DFT results

amorphous Si₃N₄ with 4.3 NH₂ and 4.3 NH per 100 Å² of surface, reaction [C5HF6O2]* + MoO2Cl2 → Cl* + [C5HF6O2]MoO2Cl at a full inhibitor layer of hexafluoroacetylacetone (enol) (bound by Hhfac + NH2* → C5HO2F6* + NH3; 1.7 per nm²), 1.16 nm² cell | HSE06-D3(BJ)//r²SCAN+rVV10 (remark: not checked against measurements; its edge-sharing tetrahedra may be unusually reactive; one patch of a glass that a learned potential made; the slab has a lower form) | TS energy relative to separated reactants: 1.43 eV | activation barrier from the adsorbed state: 1.88 eV | reaction energy before product desorption, relative to the separated reactants: -0.08 eV | reaction energy from the separated reactants to the separated products: 0.50 eV
an isolated pair of neutral S and Ca atoms, lowest electronic state found, spin-unrestricted | scalar-relativistic r²SCAN | expectation value of the S² operator with the atoms 1 Å apart: 2.00 | expectation value of the S² operator with the atoms 1.1 Å apart: 2.00 | expectation value of the S² operator with the atoms 1.2 Å apart: 0.00 | expectation value of the S² operator with the atoms 1.3 Å apart: 2.00 | expectation value of the S² operator with the atoms 1.4 Å apart: 2.00 | expectation value of the S² operator with the atoms 1.5 Å apart: 0.10
Si–H oxidation reaction between SiF₃-H and H₂O₂ in water, 3 further explicit waters, etchant at 1 mol/L, multistep oxidation | ωB97M-V/SMD//B3LYP-D4 (remark: this method missed its lab check) | complexation free energy at 25 °C (reactant complex minus separated reactants): 29.3 kJ mol⁻¹ | Gibbs free energy of the intermediate (adduct) relative to the separated reactants at 25 °C: 28.2 kJ mol⁻¹ | relative Gibbs energy of TS2 at 25 °C (forming H-O, breaking Si-H and O-O, transferring H, separated reactants = 0): 77.4 kJ mol⁻¹ | relative free energy of the product complex (PC) at 25 °C, with the sum of the isolated reactants set to zero: -431.3 kJ mol⁻¹
the gas-phase dissociation BHF⁺ → BF⁺ + H | ωB97M-V//ωB97X-D3(BJ) (remark: not checked against measurements) | D(0 K): 5.20 eV
thermal AB-cycle ALD of WSi₂ (A = WOF₄, B = SiH₄) on Si-terminated tetragonal WSi₂(112), doses: 10 Pa for 2 s then 100 Pa for 10 s, with 5 s purges | a mean-field microkinetic model on RPBE//rev-vdW-DF2 (worse than guessing on published processes) (remark: this model missed its lab check; some by-products' volatility is assumed; saturation is unsure, as dense layers rebuild the surface; no growth of WSi2; that may be false, as this functional puts deposition too far uphill) | net Si atom uptake per ALD cycle at 100 °C: 0.00 atoms/nm² | net W atom uptake per ALD cycle at 100 °C: 0.00 atoms/nm² | net Si atom uptake per ALD cycle at 200 °C: 0.00 atoms/nm² | net W atom uptake per ALD cycle at 200 °C: 0.00 atoms/nm² | net Si atom uptake per ALD cycle at 300 °C: 0.00 atoms/nm² | net W atom uptake per ALD cycle at 300 °C: 0.00 atoms/nm²
a-SiO₂ slab with 4.1 surface OH per nm², reaction O-[C5H13O2Si]* + MoO2Cl2 → O-MoOCl2(O[C5H13O2Si])* at a full inhibitor layer of trimethoxy(propyl)silane (bound by Si(nPr)(OMe)3 + H* → SiC5H13O2* + CH4O; 2.8 per nm²), less one molecule per cell,, 1.45 nm² cell | ωB97M-V//r²SCAN+rVV10 (remark: not checked against measurements; from a constrained structure, not a true saddle; one patch of a glass that a learned potential made; the slab has a lower form; the true top may be higher) | TS energy relative to separated reactants: 0.39 eV | activation barrier from the adsorbed state: 1.24 eV
MoO₂Cl₂ on a Si(100)-(2×1) slab whose dimer atoms each carry one Cl, coverage 0.85 per nm², reacted: MoO2Cl3 (with Cl from the surface, on Si) | HSE06-D3//r²SCAN+rVV10 (remark: not checked against measurements; other products may be lower) | adsorption energy with surface reaction, referenced to the gas-phase molecule (exothermic negative): -0.56 eV
gas-phase reaction AlF3 → AlF2 + F | a collision-limit estimate on ωB97M(2)//PBE0-D3(BJ) with Lindemann falloff (remark: not checked against measurements) | log10 of the upper-bound rate coefficient in s⁻¹ (300 °C, 100 Pa N₂ buffer gas): -43.4
low-density amorphous structure of InGaZnO₄ at 5.24 grams per cubic centimetre, O atom (neighbours Zn at 1.94 Å (which has 4 O), In at 2.09 Å (5 O), Zn at 2.10 Å (4 O), In at 2.23 Å (5 O); 2.66 Å from the defect) at interstitial H (charge 0; as H on metal; nearest metals Zn at 1.8 Å, Ga at 3.1 Å, Zn at 3.2 Å, In at 3.2 Å and In at 3.3 Å) | r2SCAN (remark: a learned potential made the glass; this form is never the stable one in HSE06) | contact hyperfine parameter for O-17: -18.0 MHz | smallest-magnitude principal value of the ¹⁷O hyperfine tensor: -8.6 MHz | intermediate-magnitude principal value of the ¹⁷O hyperfine tensor: -8.8 MHz | principal ¹⁷O HFCC (largest in magnitude): -36.5 MHz
pristine ruthenium (0001) substrate, Cl atom (bonded to 3 Ru of the surface) of adsorbed atomic Cl, coverage 0.99 per nm² | PBEsol ΔSCF on r²SCAN+rVV10 geometries (remark: not checked against measurements) | Cl 2p3/2 binding energy shift relative to Cl bonded to H in gas-phase HCl (work function of the adsorbate-free surface added): -3.24 eV
triclinic ordered GeSe₀.₇₅S₀.₂₅ (P1̄), As in an interstitial position (Asᵢ), an ordered alloy, with the pure elements as reservoirs | HSE06 (remark: a lower state may be missing; not checked against measurements) | formation energy for E_F in the middle of the band gap: 1.40 eV | most stable charge state with the Fermi level at midgap: -1 e | ΔE_f(q = +3) with the Fermi energy at the VBM: 1.20 eV | ΔE_f(q = +1) with the Fermi energy at the VBM: 1.60 eV | ΔE_f(q = -1) with the Fermi energy at the VBM: 2.13 eV
reaction of the HF₂⁻ anion with YF₂(H₂O)–OY(OH)₂(H₂O) (model compound for Y₂O₃) that cleaves the Y–O linkage in water, 3 further explicit waters, etchant at 1 mol/L, a path on which the metal first binds the new group | ωB97M-V/SMD//B3LYP-D4 (remark: this method missed its lab check; includes the metal's uptake of water; the metal may hold too few waters; forms with a further bridge, which can be much lower, were left out) | E_elec(PC) rel. to isolated reactants: -186.5 kJ mol⁻¹
adlayer of N(CH₃)₂ on the Si termination of CoSi₂(111), 1.12 nm² cell | optB88-vdW//rev-vdW-DF2 (remark: not checked against measurements; the surface itself rearranges; the thin slab's top layer has slid) | adsorbate formation energy, averaged over all adsorbates at 6.3/nm², with respect to CH₄(g), NH₃(g) and H₂(g): 1.81 eV
monoclinic Ga₂O₃, Mg-on-Ga substitution (Mg_Ga), charge +1, spin 1, on the Ga site with 6 O at a mean 2.00 Å, about C1 symmetry, nucleus: Ga with 4 O at 1.82 to 1.90 Å, 4.3 Å from the atom with the most spin, mean of 2 alike | PBEsol on HSE06 geometries (remark: the sign means little, as η is near 1) | ⁶⁹Ga nuclear quadrupole coupling eQV_zz/h: 23.4 MHz
electron-impact fragmentation of RuClBr gas into the cation RuCl⁺ and the atomic anion Br⁻ | CCSD(T)//ωB97X-D3(BJ) (remark: not checked against measurements) | thermodynamic threshold (T = 0 K): 8.35 eV
adlayer of CHC on the Al termination of Al₃Ti(110), 1.4 nm² cell | rev-vdW-DF2 (remark: not checked against measurements; the surface itself rearranges; at best metastable in rev-vdW-DF2; may be far too high, as forms that rebuild the surface were set aside) | adlayer formation energy per adsorbate at 12.9/nm², with gaseous CH₄ and H₂ as reference states: 3.53 eV